Computed values

DFT (r2SCAN) predicts that the point defect Br_Te in Cu2AuGeTe4 [I-42m] (1 out of 16) has an energy of substitution of -0.23 eV.
HSEsol gives a (100)-oriented Hf3Ca2O8 surface [C2/m] (10.5 Å slab) a computed direct gap Eg,dir of 4.770 eV.
DFT-PBEsol gives Mo substituting for Hf (next to 1 Hf, 12 Mn and 3 Nb) in Hf3NbMn8 [P3m1] (1 in 9) (remark: doubtful) a net magnetic moment of the simulation cell (spin only) of 3.804 μB.
optB88-vdW gives the (110) surface of Au6InSn3 [Cmc21] (13.9 Å film) an E_vac − EF of 4.54 eV.
DFT-PBEsol predicts that the point defect Ge_O (next to 2 Sn) in Sn2La2O7 pyrochlore (1 out of 28) has an energy of substitution of 8.41 eV.
EAM (force field) gives Al6Ag [R-3m] (remark: without LO-TO splitting) an ω_max(Γ) of 296 cm⁻¹.
DFT-PBEsol predicts that a neutral Sr interstitial in Sr2Cu6As5 [I4/mmm] (26-atom cell) has a mean density of states in a window of roughly ±0.4 eV centred on EF of 0.255 states/eV per atom.
HISS gives NiRb2Br5 [I4mm] a maximum local spin moment of 1.276 μB.
DFT (r2SCAN) gives the neutral point defect V_P in Pt5ScP [P4/mmm] (vs. pure elements, 28 atoms/cell) an energy of formation of 2.90 eV.
DFT (r2SCAN) gives Cr2InCl6 [P-31m] (remark: doubtful: differences from other cells or methods may come from unequal k-meshes, smearings or other settings) a maximum local spin moment of 3.282 μB.
DFT (r2SCAN) gives the point defect Pb_Ta in Mn2TaGe [P4/mmm] (1 out of 8) (remark: doubtful: it includes the strain energy of another functional's geometry) an energy of substitution of 4.32 eV.
DFT (r2SCAN) predicts that Ga substituting for Sn in NiAuSnSb [P3m1] (1 in 9) has an energy of substitution of -0.08 eV.
PET-MAD-S 1.6 (machine-learned potential) gives Al3BAs4 [Cm] an atomic volume of 20.4 Å3/atom.
DFT-PBEsol gives the point defect P_Te in Na3TeH [P6_3/mmc] (1 out of 6) a net magnetic moment of the simulation cell (spin only) of 0.999 μB and a maximum local spin moment of 0.279 μB.
r2SCAN+D3(BJ) predicts that a sheet of Zr4TaS10 [C2/m] (2 layers) has an avg. NN distance rNN of 2.523 Å, a thickness between the outermost atoms of 8.828 Å and a mean spacing of neighbouring layers of 5.873 Å.
SG4 gives a (101)-oriented CuIrRu surface [P4/nmm] (10.4 Å slab) an E_vac − EF of 4.64 eV.
PET-OMat-S+D3(BJ) (machine-learned potential) predicts that a sheet of SiTe [Cmc21] (2 layers) has an energy of cleavage of 0.44 J m-2.
rev-vdW-DF2 gives the point defect P_Te (site 3 of 3) in Hf4S4SeTe3 [P1] (1 out of 6) (remark: doubtful: it relaxed to a cell whose proportions differ from the given one's by over 8%) a mean density of states in a window of roughly ±0.4 eV centred on EF of 0.207 states/eV per atom.
DFT (r2SCAN) predicts that TlLa2NaS4 [P2/m] has an atomic volume of 27.8 Å3/atom.
PBEsol+SOC predicts that the point defect C_O (site 2 of 4) in Ga4CaO7 [C2/c] (7.14% C-doped) has a net magnetic moment of the simulation cell (spin only) of 2 μB, a maximum local spin moment of 0.805 μB and a maximum absolute m_orb over all atomic sites of 0.002 μB.
optB86b-vdW predicts that Pd2MgCaSi2 [P-3m1] has a mean density of states in a window of roughly ±0.4 eV centred on EF of 0.413 states/eV per atom.
HLE17 gives a nanosheet of MoZnF6 [C2/m] (layer number N = 1) an electron affinity χ of 8.52 eV.
DFT (r2SCAN) predicts that a neutral Pd vacancy in Ti8Ru3Pd [P4/mmm] (48-atom cell) has a mean outward relaxation of the nearest neighbours around the defect of -0.067 Å and a maximum atomic displacement in the host lattice of 0.067 Å.
hybrid DFT (HSE06) gives the point defect Ga_Cd (site 2 of 4) in Zn2Cd4S3Te3 [P3m1] (1 out of 12) (remark: doubtful: it includes the strain energy of another functional's geometry) an energy of substitution of 1.32 eV.